polar orthorhombic (Pca21) HfO2 with Sr on 6.25% of the cation sites and compensating vacancies on 3.12% of the O sites, stress-free, one quasi-random Hf30Sr2O62 cell, single domain, axis 1 the long one and 3 along the polarization as counted from fluorite
functional: DFT-LDA
remark: not checked against measurements
elastic constant C11: 383 GPa
elastic constant C22: 361 GPa
elastic constant C33: 363 GPa
elastic constant C23: 124 GPa
elastic constant C13: 127 GPa
elastic constant C12: 154 GPa

gas-phase dissociative ionization e⁻ + HfMe → Hf + CH3⁺ + 2 e⁻
functional: r²SCAN-D4//ωB97X-D3(BJ)
remark: not checked against measurements; an atom's spin-orbit lowering may be too small
thermochemical onset at 0 K: 13.05 eV

the reactant complex of the gas-phase abstraction TaCl5 + CH3 → TaCl4 + CH3Cl, doublet
functional: ωB97M-V//ωB97X-D3(BJ)
remark: not checked against measurements; strong spin-orbit coupling is left out
ΔH_298 with respect to the isolated reactants: -22.5 kJ mol⁻¹

gaseous ZnMe(nPr), name: methyl(propyl)zinc
functional: CCSD(T)//ωB97X-D3(BJ)
remark: not checked against measurements
adiabatic ionization potential: 8.44 eV

ScF3 in its bulk form in Pm-3m, etch reaction ScF3(s) + H(Me2amd)(g) → ScF2(Me2amd)(g) + HF(g) (Me2amd = N,N'-dimethylacetamidinate)
functional: rev-vdW-DF2//r²SCAN+rVV10
remark: only r2SCAN+rVV10 has a lab check's verdict
overall reaction energy, normalised to the number of atoms removed: 3.20 eV

bare W(110), reaction [CH2O]* + Mo(cht)(CO)3 → [CH2O]Mo(cht)(CO)2* + CO (Mo(cht)(CO)3 = tricarbonyl(cycloheptatriene)molybdenum) at a full inhibitor layer of trimethoxy(propyl)silane (bound by Si(nPr)(OMe)3 → SiC5H13O2* + CH2O* + ½ H2; 2.0 per nm²), 1.48 nm² cell, gas at 10 Pa
functional: transition-state theory on rev-vdW-DF2//r²SCAN+rVV10
remark: not checked against measurements; from a constrained structure, not a true saddle; the constraint may raise the top; with estimated vibrations
log10 of the surface reaction rate constant relative to the adsorbed state, k in s⁻¹, T = 250 °C: -11.8

low-density a-InGaZnO4 model with ρ = 5.24 g·cm⁻³, H on metal at interstitial H (charge -1)
functional: HSE06 on r²SCAN geometries
remark: such values missed their lab check, which had only other elements; a learned potential made the glass; some sites aren't minima in HSE06; some sites include a lasting rearrangement of the glass; most sites probably have a lower form
arithmetic mean of the ²H C_Q magnitudes at 32 sites: 0.061 MHz
²H nuclear quadrupole coupling constant C_Q (absolute value, minimum over 32 sites): 0.030 MHz
upper end of the range of ²H C_Q magnitudes at 32 sites: 0.091 MHz
spread (1 s.d.) in the absolute value of the nuclear quadrupole coupling constant C_Q of ²H among 32 sites: 0.015 MHz
size of the quadrupole coupling C_Q of ²H (mean over the 6 sites where it's bonded to 1 Ga): 0.073 MHz
size of the quadrupole coupling C_Q of ²H (mean over the 5 sites where it's bonded to 1 In): 0.052 MHz

Ca-doped m-ZrO2 (P21/c), 3.12 cat% Ca, with 1.56% compensating O vacancies, clamped to the polar phase's (111) plane at +2% biaxial strain, in its own lowest orientation, one quasi-random Zr31CaO63 cell
functional: HSE06 on r²SCAN+rVV10 geometries
remark: not checked against measurements
relative energy with respect to the ferroelectric Pca2_1 film: -11.2 meV per formula unit

the reaction TaBr2* → TaBr* + Br* on Al-terminated Al3Ta(110)
functional: rev-vdW-DF2
length of the breaking Ta-Br bond in the transition state: 4.18 Å
magnitude of the imaginary vibrational wavenumber at the saddle point, slab kept rigid: 19 cm⁻¹
transition-state net Bader charge of the adsorbate: -1.29 e
change in forward activation energy on including zero-point energy: 0.00 eV

wurtzite Al0.67Sc0.33N with Lu on 16.7% of the cation sites, stress-free, one quasi-random Al24Sc16Lu8N48 cell
functional: r²SCAN+rVV10
mean Born effective charge of nitrogen at right angles to the c axis: -2.84 e
Z*_33(N), mean, with axis 3 along c: -3.02 e

the aqueous cleavage of the Si-C bond of Si(OH)3-CH2SiH3 (a cluster model of SiC or SiCO) by acid hydrolysis with H3O⁺, 1 further explicit water, etchant at 1 mol/L, dissociative path
functional: ωB97M-V/SMD//B3LYP-D4
remark: this method missed its lab check; with so few waters the separated reactants lie too high, so the etchant seems too reactive
electronic part (gas phase) of the Gibbs activation barrier at 25 °C: 4.5 kJ mol⁻¹
implicit solvation contribution to the free energy barrier at 25 °C: 95.9 kJ mol⁻¹
zero-point correction to the Gibbs free energy barrier at 25 °C: 5.6 kJ mol⁻¹
thermal enthalpy component of the free energy barrier at 25 °C: -1.5 kJ mol⁻¹
-TΔS term in the Gibbs free energy barrier at 25 °C: 47.5 kJ mol⁻¹

gas-phase ion-pair formation e⁻ + HfCl3(NEt2) → HfCl3⁻ + NEt2⁺ (rearranged) + e⁻
functional: ωB97M-V//ωB97X-D3(BJ)
remark: not checked against measurements
thermochemical onset at 0 K: 7.98 eV

alpha-Si3N4 in P31c, S on N's site, on the 6c site with 3 Si neighbours at a mean 1.73 Å
functional: r²SCAN with HSE06 band edges
remark: an unsure finite-size correction; a charge may not be stable; the host's gap may be too narrow; this method missed its lab check
E(−2/−3) - E_VBM: 5.22 eV
E_CBM - E(−2/−3): 0.91 eV

CCHCHCHCCHCHC adsorbed on Rh(111) with an O precoverage of 6.0 nm⁻², 1.01 nm² cell
functional: rev-vdW-DF2
remark: the layer rearranges into a higher form than its reference, and a lower one may exist
nearest-neighbour C_ads–Rh_surf distance: 1.95 Å
maximum C-C bond length within the adsorbate: 1.50 Å

CH2NH* → CH2N* + H* on the Si-terminated C54-TiSi2(111) surface
functional: harmonic transition-state theory on rev-vdW-DF2
remark: this method missed its lab check on barriers
log10 of the forward rate constant in s⁻¹ at 200 °C: 1.6
log10 of the forward rate constant in s⁻¹ at 300 °C: 3.6
log10 of the forward rate constant in s⁻¹ at 400 °C: 5.1
base-10 logarithm of the per-site reverse rate constant in s⁻¹ at 300 °C and unit coverages: 4.7
log10 of the probability of reaction per surface impingement from the gas at 300 °C: -0.1

free pair of neutral cobalt and nickel atoms, lowest electronic state found, spin-unrestricted
functional: scalar-relativistic Hartree-Fock
remark: unlike r2SCAN's
2M_S at R = 1.3 Å: 5
2M_S at R = 1.4 Å: 5
2M_S at R = 1.5 Å: 5
2M_S at R = 1.6 Å: 5
2M_S at R = 1.8 Å: 5
2M_S at R = 2 Å: 5

B27 titanium monosilicide, r2SCAN structure, axes b < c < a
functional: PBEsol + Boltzmann transport with a constant relaxation time
remark: the same calculation in r2SCAN missed its lab check on Hall coefficients for a constant mean free path; a component's sign depends on the scattering that is assumed
ordinary R_H at 295 K (H ∥ a, low-field limit, negative if electron-like): -10.9 ×10⁻¹⁰ m³/C
ordinary R_H (B ∥ b, B → 0, 295 K): -22.9 ×10⁻¹⁰ m³/C
R_H (ordinary, B → 0, B ∥ c, T = 295 K, negative if electron-like): -3.80 ×10⁻¹⁰ m³/C
295 K ordinary Hall coeff. (low field, avg. over directions, − for electrons, + for holes): -12.5 ×10⁻¹⁰ m³/C

amorphous In-Ga-Zn oxide (In:Ga:Zn = 4:1:1), Ga atom (with a share of the trapped electrons; neighbours O at 1.94, 1.97, 2.01 and 2.02 Å; nearest metal In at 2.77 Å; 4.69 Å from the defect) at interstitial H (charge -1; as a hydroxyl; nearest metals In at 2.6 Å, In at 2.6 Å, Zn at 2.7 Å, In at 2.8 Å and In at 2.8 Å)
functional: r²SCAN ΔSCF
remark: not checked against measurements; a learned potential made the glass; metals trap two of the electrons, and in HSE06 such forms are almost never as stable as charge +1; without the cell's charged background, about 0.2 eV higher per unit of positive charge
Ga 2p core-level binding energy shift relative to the Ga average in the defect-free film: -0.02 eV

zinc-blende GeSi, Al_Si center, ordered model, charge -1, no free-carrier scattering, 1e20 defects/cm³
functional: PBEsol (partly with r²SCAN force constants) + T-matrix and Boltzmann transport
remark: the same calculation in r2SCAN missed its lab check on dopants that give free carriers; the change in the bonds probably reaches beyond the atoms calculated; the real, disordered material conducts heat much less well
κ_L (300 K, defect mass perturbation only): 109 W/(m·K)
lattice thermal conductivity at 300 K with defect scattering from force-constant changes only: 81.1 W/(m·K)

wurtzite GaN alloyed with Mg and Ti at 8.33% and 8.33% of the cation sites, respectively, stress-free, one quasi-random Ga40Mg4Ti4N48 cell
functional: DFT (PBEsol)
remark: not checked against measurements
static relative permittivity ε_r normal to c at constant strain: 10.86
ε_zz (static, z ∥ c) at constant strain: 12.70

H2O on fluorinated m-ZrO2(001) (7.5 bridging F/nm²), coverage 0.93 per nm², intact
functional: HSE06-D3//r²SCAN+rVV10
remark: not checked against measurements
E_ad (negative values indicate attraction to the surface): -1.15 eV

the aqueous cleavage of the Si-N bond of Si(NH2)2F-NHSiH3 (a cluster model of silicon nitride) by HF, 2 further explicit waters, etchant at 1 mol/L, associative path
functional: ωB97M-V/C-PCM//B3LYP-D4
remark: this method missed its lab check; probably overstates the barrier, as another protonated group would leave first; ωB97M-V's Si-N barriers are far below those from measured etch rates
overall free-energy barrier ΔG‡ (25 °C, largest climb from the reactants or any earlier minimum): 60.3 kJ mol⁻¹
decadic logarithm of the Eyring–Polanyi rate per bond in s⁻¹ at 25 °C with etchant at 1 mol dm⁻³: 2.2

clean (0001) surface of ruthenium, reaction AlMe3 → AlMe2* + Me* (AlMe3 = trimethylaluminium) at a full inhibitor layer of butanethiol (bound by BuSH → C4H9S* + ½ H2; 5.7 per nm²), 1.57 nm² cell
functional: optB88-vdW//r²SCAN+rVV10
remark: not checked against measurements; the inhibitors move aside, over an unknown barrier
energy of the adsorbed products relative to the separated reactants: 0.46 eV

process HF + Ge(OH)3(SGeH3) → GeF(OH)3 + SH(GeH3) in the aqueous phase, undissociated molecules at 1 mol/L in pure water, no explicit solvent
functional: DLPNO-CCSD(T)/CBS//B3LYP-D4 plus ωB97M-V/SMD solvation
remark: checked against only a few measurements; the continuum hydrates HF too weakly
ΔG of reaction (25 °C): -15.1 kJ mol⁻¹